HSE06 on r2SCAN geometries run on cubic aluminum arsenide (AlAs) in F-43m, Mn_Al at the Al core of the 90° Shockley partial dislocation, Burgers vector 1/6⟨112⟩, line along ⟨110⟩, glide plane (111), core structure: glide set, with the double-period reconstruction, one defect per 16.1 Å of line (remark: the same calculation in r2SCAN missed its lab check in Si; includes the potential of a charged line, which depends on the cell) finished: binding energy to the dislocation (positive if they attract, Fermi level 0.94 eV above the valence band) = 1.03 eV, binding energy to the dislocation (positive if they attract, Fermi level 1.68 eV above the valence band) = 0.10 eV
harmonic transition-state theory on r2SCAN+rVV10//rev-vdW-DF2 run on surface reaction RhCl3(ads) + H(ads) → RhCl2(ads) + HCl(ads) on Rh(111) bearing 11.9 preadsorbed H per nm², 1.01 nm² cell (remark: the same calculation in rev-vdW-DF2 missed its lab check on clean surfaces' barriers; the barrier may be too high, as the path starts above the reactants' lowest state; the barrier may be too low, as DFT didn't follow the whole path; DFT didn't follow the whole path; the slab's lower magnetic state isn't used; may be too fast, as any rise to the separated fragments isn't counted) finished: log10 of the forward rate constant in s⁻¹ (200 °C, per site at unit coverages) = -4.3, log10 of the forward rate constant in s⁻¹ (300 °C, per site at unit coverages) = -1.2, log10 of the forward rate constant in s⁻¹ (400 °C, per site at unit coverages) = 1.0
r2SCAN run on zinc-blende GaAs in F-43m, C on As's site next to Te on As's site, charge 0 finished: Bader charge of Ga (one atom 1.4 Å from the defect's centre) = 0.81 e, Bader charge of Ga (mean over 2 atoms 2.8 Å from the defect's centre) = 0.82 e, Bader charge of Ga (mean over 2 atoms 3.4 Å from the defect's centre) = 0.64 e, Bader charge of Ga (one atom 3.9 Å from the defect's centre) = 0.81 e, Bader charge of As (mean over 2 atoms 4.4 Å from the defect's centre) = -0.67 e, Bader charge of Ga (one atom 4.5 Å from the defect's centre) = 0.65 e
r2SCAN molecular dynamics run on cubic gallium phosphide (GaP) in F-43m, Ga primary knock-on atom (PKA), bonded to 4 P, 144-atom cell at 0 K, kicked about 3° off [110], 38° from pointing at a bonded neighbour, on a line that passes 0.2 Å from the Ga atom 3.9 Å ahead, one trajectory after a recoil of 14.3 eV finished: potential energy over the perfect crystal's (at 6.61 fs) = 0.91 eV, potential energy over the perfect crystal's (at 8.46 fs) = 1.46 eV, potential energy over the perfect crystal's (at 12.3 fs) = 2.67 eV, potential energy over the perfect crystal's (at 18.58 fs) = 3.55 eV, potential energy over the perfect crystal's (at 25.54 fs) = 3.82 eV, potential energy over the perfect crystal's (at 38.59 fs) = 6.33 eV
r2SCAN run on 4H-SiC, C_i–C_i complex, 4H polytype, charge +1, Cs symmetry, local vibrational mode: the 4th highest of 4, mostly of atoms other than the defect's C and C, in a phonon gap (remark: its lab check passed, but had no case like this) finished: isotope shift of the harmonic wavenumber (¹³C in place of ¹²C at both of the defect's C) = -2.5 cm-1, isotope shift of the harmonic wavenumber (¹³C in place of ¹²C at a C 1.43 Å from the defect's C) = -11.0 cm-1
r2SCAN run on amorphous In-Ga oxide (In:Ga = 3:1), O atom (bonded to 3 In and 1 Ga; 3.71 Å from the defect) (the lower in coupling of 2 such) at interstitial H (charge -1; as a hydroxyl; nearest metals Ga at 2.3 Å, In at 2.6 Å, In at 2.8 Å, Ga at 3.0 Å and In at 3.3 Å) (remark: such values missed their lab check; a learned potential made the glass; the structure isn't a minimum in HSE06; it may ionize in a larger cell; metals trap two of the electrons, and in HSE06 such forms are almost never as stable as charge +1; includes a lasting rearrangement of the glass) finished: quadrupole coupling C_Q of ¹⁷O = -1.65 MHz, field-gradient asymmetry η = 0.61
ωB97M-V/SMD//B3LYP-D4 run on the aqueous cleavage of the Zr-O bond of Zr(OSiH3)2(OH)-OSiH3 (a cluster model of a silicate of Zr) by F⁻, 3 further explicit waters, etchant at 1 mol/L, a path on which the metal first binds the new group (remark: this method missed its lab check; the change with temperature is unreliable; the metal has fewer neighbors than in many solids, so may react far more easily than its film; the metal may hold too few waters; ωB97M-V's barriers on metals are below measured ones; forms with a further bridge, which can be much lower, were left out) finished: Gibbs energy barrier at 80 °C (largest rise from the reactants or any minimum reached first) = 54.1 kJ/mol, log10 of the Eyring rate per bond in s⁻¹ (80 °C, 1 mol/L of etchant) = 4.9
PBEsol run on clean (-111) surface of HfO2 in the monoclinic phase, band of the rock of CH3 bonded to Si (the highest in wavenumber of 3 such; 2 modes per cell) at the reacting site after the step SiMe2(NMe2)2 → SiMe2(NMe2)* + NMe2*, 1.3 nm² cell (remark: not checked against measurements; the product may have lower forms) finished: infrared intensity (per cell, field normal to the surface) = 3.2 km/mol
RPBE//rev-vdW-DF2 run on reaction AlCl3* → AlCl2* + Cl* on Al/Sc-terminated Al3Sc(111) precovered with 3.0 (Cp) per nm², 2.03 nm² cell (remark: the saddle has no imaginary mode on a rigid slab; the surface itself rearranges; may include a further rebuilding of the surface) finished: energy of the transition state relative to the gas-phase reactant = 0.44 eV
PW6B95-D3(BJ)//ωB97X-D3(BJ) run on gaseous Co(Me-amd)(C2H5), Me-amd: N,N'-dimethylacetamidinate (remark: a ground state's spin is unsure) finished: energy of the doublet relative to the quartet = 20.2 kJ/mol
r2SCAN run on amorphous indium-gallium oxide (1:5 In:Ga), 60 Ga atoms, defect-free, quenched sample 5 (remark: not checked against measurements; a learned potential made the glass) finished: mean initial-state Ga 1s binding-energy shift (of the 34 bonded to 4 O, relative to the mean of all) = 0.03 eV, mean initial-state Ga 1s binding-energy shift (of the 25 bonded to 5 O, relative to the mean of all) = -0.05 eV
LAK + Landauer transport run on P_Si substitutional defect at the (111) twin boundary of MnP-type NiSi, 0.88 solute atoms per nm² (remark: the same calculation in r2SCAN missed its lab check on pure metals' clean boundaries; may not be converged) finished: specific resistance added to the clean boundary's = -0.020 fΩ m², specific resistance = 1.61 fΩ m², mean electron reflection probability = 49.4 %, Landauer conductance per area = 0.3072 ×10¹⁵ S/m²
ωB97X-D3(BJ) run on the gas-phase protolysis Rh(EtCp)(chd) + HBr → Rh(chd)Br + EtCpH, EtCpH: 1-ethylcyclopentadiene, chd: 1,3-cyclohexadiene finished: reaction entropy at 298 K and 1 bar = 53.1 J/(mol K), zero-point contribution to the reaction enthalpy = 8.8 kJ/mol
HSE06 run on alpha-Al2O3, Vac_O–Ca_Al complex, charge +2, spin 1/2, about C1 symmetry, nucleus: O with 3 Al at 1.89 to 2.02 Å and 1 Ca at 2.78 Å, with the most spin finished: principal ¹⁷O hyperfine value (smallest in size) = 69.3 MHz, principal ¹⁷O hyperfine value (middle in size) = 69.5 MHz, principal ¹⁷O hyperfine value (largest in size) = -293 MHz, core-polarization part of the isotropic ¹⁷O hyperfine coupling = 102 MHz
r2SCAN+rVV10//rev-vdW-DF2 run on reaction AlH(CH3)2* → AlH(CH3)* + CH3* on Al/Ni-terminated NiAl(110) precovered with 3.0 Me-amd per nm², 1.64 nm² cell, Me-amd: N,N'-dimethylacetamidinate (remark: the same calculation in rev-vdW-DF2 missed its lab check on clean surfaces' barriers; the barrier may be too high, as the path starts above the reactants' lowest state; the layer rearranges into a higher form than its reference, and a lower one may exist; the clean surface's cell may differ in width) finished: energy of the transition state less that on the clean surface, both relative to the gas = 0.97 eV
ωB97M-V//ωB97X-D3(BJ) run on gas-phase ligand exchange Co(acac)2 + AlH(CH3)2 → CoH(acac) + Al(acac)(CH3)2, acac: acetylacetonate finished: Eckart tunneling factor at the highest transition state (100 °C) = 1, Eckart tunneling factor at the highest transition state (200 °C) = 1, Eckart tunneling factor at the highest transition state (300 °C) = 1, Eckart tunneling factor at the highest transition state (400 °C) = 1
LC-ωPBE-D3(BJ)/SMD//B3LYP-D4 run on Si–Si bond oxidation in SiH(SiH3)(OH)-SiH3 (Si cluster model) by aqueous ClO⁻, 3 further explicit waters, etchant at 1 mol/L, one-step oxidation (remark: this method missed its lab check; only the oxidant's O transfer was searched, and its Cl transfer may be much faster) finished: Gibbs energy barrier at 25 °C (largest rise from the reactants or any minimum reached first) = 45.3 kJ/mol, log10 of the Eyring rate per bond in s⁻¹ (25 °C, 1 mol/L of etchant) = 4.9
HSE06 run on cubic InP in F-43m, Mn_In center, charge -1, spin 5/2, about Td symmetry, nucleus: In with 4 P at 2.55 to 2.56 Å, 8.35 Å from the atom with the most spin, mean of 12 alike (remark: the isotropic part lacks core polarization) finished: isotropic ¹¹⁵In hyperfine coupling a = 1.69 MHz, axial ¹¹⁵In hyperfine coupling b (A∥ = a + 2b) = 0.08 MHz
r2SCAN+rVV10 run on wurtzite GaN with Zn on 16.7% of the cation sites and Hf on 16.7% of the cation sites, (0001) film at 0% biaxial strain, one quasi-random Ga32Zn8Hf8N48 cell, uniform polarization reversal through the layered hexagonal structure finished: volume per cation site (at the transition state) = 22.97 Å³, c/a ratio (at the transition state) = 1.533, calculated band gap (at the transition state) = 1.74 eV
r2SCAN ΔSCF on r2SCAN+rVV10 geometries run on AlN(0001) with 75% F coverage relative to the top-layer Al sites, surface Al atom (bonded to F and 3 N; 1.7 Å below the adsorbate-free surface's top heavy atom; one of 2 alike) beside intact adsorbed TiCl4, coverage 1.00 per nm² (remark: its lab check passed, but had no case like this; the slab has an unscreened polarization field; a bond of the surface opens) finished: final-state (screening) part of the Al 2p3/2 shift (relative to the substrate's own line) = 0.38 eV
RPBE on r2SCAN geometries run on NH2 + H on Si(100)-(2×1), one each per dimer, NH2 same-side along the row, recoil ejection of Si from the surface, kick along the outward normal to the Si atom, which has 4 Si-Si bonds to the surface and lies 3.49 Å below the highest atom, 1.18 nm² cell at 0 K (remark: the same calculation in r2SCAN missed its lab check on differences between elements' cohesive energies) finished: frozen-atom removal energy (to take neutral Si far away with every atom frozen) = 8.11 eV
optB88-vdW//rev-vdW-DF2 run on Si2Cl6(ads) → SiCl2SiCl3(ads) + Cl(ads) on NbSi2(10-12) (Si termination, Br precoverage 5.2 nm⁻²), 1.53 nm² cell (remark: the same calculation in rev-vdW-DF2 missed its lab check on clean surfaces' barriers; the surface itself rearranges; DFT didn't follow the whole path) finished: activation barrier from the adsorbed reactant = 0.97 eV
r2SCAN run on amorphous gallium-zinc oxide (2:1 Ga:Zn), Zn atom (bonded to 4 O; 3.70 Å from the defect) at interstitial H (charge +1; as a hydroxyl; nearest metals Zn at 2.4 Å, Ga at 2.4 Å, Ga at 2.6 Å, Zn at 2.6 Å and Ga at 2.8 Å) (remark: not checked against measurements; a learned potential made the glass; includes a lasting rearrangement of the glass; without the cell's charged background, about 0.2 eV higher per unit of positive charge; with the core hole its sign may differ) finished: initial-state Zn 1s binding-energy shift (relative to its element's mean in the defect-free film) = 0.06 eV, initial-state Zn 1s binding-energy shift (relative to the same atom without the defect) = -0.09 eV
r2SCAN run on Si vacancy with added 4 H near the interface of HfO2/SiO2 on Si0.75Ge0.25(001) strained to Si, 3.1 Å into the Si0.75Ge0.25 from interface 1, the upper (001) face of Si0.75Ge0.25 against SiO2 (remark: one site in one model; this method missed its lab check) finished: Si-H bond length (charge state 0) = 1.475 Å, harmonic Si-H stretch wavenumber (charge state 0) = 2267 cm-1, anharmonic Si-H stretch wavenumber (charge state 0) = 2199 cm-1, harmonic Si-D stretch wavenumber (charge state 0) = 1631 cm-1, anharmonic Si-D stretch wavenumber (charge state 0) = 1596 cm-1